{"compound": "cesium chromium telluride CsCrTe2", "space_group": "#166", "method": "DFT (r2SCAN)", "site magnetic moment (max.) [Bohr magnetons]": 3.30, "saturation magnetization [T]": 0.00, "E(lowest non-FM order) − E(FM) [meV per magnetic atom]": -1}